Calculated properties

DFT (r2SCAN) run on trigonal Cr5Si (space group P-3m1, no. 164) finished: magnetic moment per atom = 0.3 μB per atom
hybrid DFT (HSE06) run on tetragonal Tl2CdSnTe4 (space group I-42m, no. 121) finished: magnetic moment per atom = 0.0 μB per atom
DFT (r2SCAN) run on Zr2NiAl3 (space group R-3m) finished: elongation of the Wulff shape = 1.09, equilibrium morphology flatness = 1, weighted surface energy of the Wulff shape = 1.94 J m⁻², 5 nm particle formation energy = -0.387 eV per atom, Wadell sphericity of the Wulff polyhedron = 0.97
DD-r²SCANH with spin-orbit coupling run on monoclinic BaMg2Ga2N4 (space group Cm, no. 8) finished: theoretical band gap = 3.6 eV